Computed values

monoclinic hafnium dioxide (#14), interstitial B atom (B_{i}), total magnetic moment 0 μB for q = -1 and 1 μB for q = -2 by HISS (remark: one charge is never the lowest (negative U); the host also self-traps holes; such values missed their lab check) → emission FWHM at 0 K for hole capture in charge state -2 0.58 eV